Calculated properties

Formula; Space group; Case; Method; Remark; Surface energy σ [J/m^2]
Ag₂HgSiTeSe₃(001) surface; Cm, No. 8; -; r²SCAN+rVV10; may be polar; 0.8
cesium hexabromostannate(331) surface; Fm3̄m, No. 225; -; r2SCAN; -; 0.1
LiZn3Ga; P21/m; (102) surface; r2SCAN; -; 0.8
YCuTe₂(100) surface; P2/m, No. 10; -; r²SCAN+rVV10; -; 0.3
VS3; P21/m; (10-2) surface; r²SCAN+rVV10; may be polar; 0.4
ScZn₁₂(001) surface; I4/mmm, No. 139; -; r2SCAN; -; 1.2
NaGeBO₄(102) surface; I4̄, No. 82; -; r2SCAN; may be polar; 1.4
Rh4Pd5; I4/mmm; (411) surface; r2SCAN; -; 2.0
SiSeS(001) surface; C2/m, No. 12; -; r²SCAN+rVV10; -; 0.1
Nd₂Zn₁₅Ge₂(213̄1) surface; R3̄m, No. 166; -; r2SCAN; -; 1.0
ZnSnAsP(110) surface; Cc, No. 9; -; r²SCAN+rVV10; -; 0.9
Cs₄RuO₅(110) surface; C2, No. 5; -; r2SCAN; may be polar; 0.3
Zr₆N(101̄0) surface; P3̄1m, No. 162; -; r2SCAN; -; 1.7
SrMn₂F₆(101̄1) surface; P3̄1m, No. 162; -; r²SCAN+U; -; 0.5
Ca2BiF; P21/c; (10-4) surface; r²SCAN+rVV10; -; 0.6
YMoB₄(010) surface; Pbam, No. 55; -; r2SCAN; -; 2.8
Sb3TeSe3; I-43m; (110) surface; r²SCAN+rVV10; -; 0.2
Y₁₀In₃Bi₃(0001) surface; P6̄2m, No. 189; -; r²SCAN+rVV10; -; 1.0
A15 Nb3Si; Pm-3n; (221) surface; r2SCAN; -; 2.2
Sc₆Mg₂N(111) surface; Fm3̄m, No. 225; -; r2SCAN; -; 1.3
CuGeON(111) surface; Pmc2₁, No. 26; -; r2SCAN; may be polar; 1.3
KCu₃Te₃(112̄3) surface; R3̄, No. 148; -; r2SCAN; -; 0.2
DyAl₂Ge₂(0001) surface; P3̄m1, No. 164; -; r2SCAN; -; 0.8
CuCdGaS₃(110) surface; C222₁, No. 20; -; r²SCAN+rVV10; -; 0.7